DFT results

Within MACE-MPA-0 (machine-learned potential), Cu₄PtCo₂ (P1) is found to have an E_form of 0.04 eV atom⁻¹. Within RPA@r2SCAN, AgNCO (Pm) (remark: doubtful: it includes the strain energy of another functional's geometry) is found to have an E_form of 0.54 eV atom⁻¹. W₂Se (C2/m) was studied in PBEsol, where its E_form equals 0.08 eV atom⁻¹. Within LDA, Ca₃Se₂S (Pm) (remark: doubtful: it includes the strain energy of another functional's geometry) is found to have an E_form of -1.93 eV atom⁻¹. ZnCd₂MgO₄ (Pmm2) was studied in r2SCAN+D4 (remark: doubtful: it includes the strain energy of another functional's geometry), where its E_form equals -1.65 eV atom⁻¹. NiFeCaSi₂ (F222) was studied in r2SCAN+rVV10, where its E_form equals -0.49 eV atom⁻¹. Cu₄AuSr (P6̄m2) was studied in optB88-vdW (remark: doubtful: it includes the strain energy of another functional's geometry), where its E_form equals -0.23 eV atom⁻¹. Within PET-OMat-S (machine-learned potential), CoPt₂Nb (P4/mmm) is found to have an E_form of -0.45 eV atom⁻¹. Within PBEsol, Cu₃Nb (I4/mmm) is found to have an E_form of 0.09 eV atom⁻¹. Within rev-vdW-DF2, ZnAl4P4S (R3m) (remark: doubtful: it includes the strain energy of another functional's geometry) is found to have an E_form of -0.71 eV atom⁻¹. Cd₂BeTe₂Se (Cm) was studied in mBEEF (remark: doubtful: it includes the strain energy of another functional's geometry), where its E_form equals -0.46 eV atom⁻¹. AlZn₂Ni (P6₃/mmc) was studied in LAK (remark: doubtful: it includes the strain energy of another functional's geometry), where its E_form equals -0.21 eV atom⁻¹. Within LDA, C2H10N2Se5 (P21212) (remark: doubtful: it includes the strain energy of another functional's geometry) is found to have an E_form of -0.13 eV atom⁻¹. Tl₃Pu (Pm3̄m) was studied in r2SCAN, where its E_form equals -0.17 eV atom⁻¹. AlHf2NbO8 (I-4m2) was studied in HSE06, where its E_form equals -3.19 eV atom⁻¹. Hg₂Cd₂KAs₃ (R3̄m) was studied in MACE-MPA-0 (machine-learned potential), where its E_form equals -0.15 eV atom⁻¹. CrFCl2 (Immm) was studied in LDA (remark: doubtful: it includes the strain energy of another functional's geometry), where its E_form equals -1.71 eV atom⁻¹. Co₂LaSiN (Cmcm) was studied in PBEsol, where its E_form equals -0.83 eV atom⁻¹. Within BEEF-vdW, AgRh₇ (Fm3̄m) is found to have an E_form of 0.14 eV atom⁻¹. Co₄Mn₃Si (P4/mmm) was studied in PBEsol, where its E_form equals -0.20 eV atom⁻¹. Within vdW-DF-cx, Al₂LuCNO (R3̄m) (remark: doubtful: it includes the strain energy of another functional's geometry) is found to have an E_form of -1.72 eV atom⁻¹. Within MS2, RhMnHfGe (F4̄3m) is found to have an E_form of -0.63 eV atom⁻¹. Within r2SCAN+rVV10, Sc4SnAsTe2 (P2/m) is found to have an E_form of -1.29 eV atom⁻¹. Within PBEsol, Ta₂FeInO₈ (Cm) is found to have an E_form of -2.28 eV atom⁻¹.